Simulation summary

An O atom (bonded to 3 In and 1 Ga; 3.36 Å from the defect) at an O vacancy (charge 0; the missing O was bonded to 2 In and 1 Ga; nearest metals Ga at 1.7 Å, In at 2.0 Å, In at 2.5 Å, Zn at 2.9 Å and In at 3.0 Å) in a-InGaZnO$_4$ cooled at a rate of 270 × 10¹² K/s was studied in LAK on r²SCAN geometries (remark: such values missed their lab check; a learned potential made the glass), where its quadrupole coupling C_Q of ¹⁷O equals 1.86 MHz.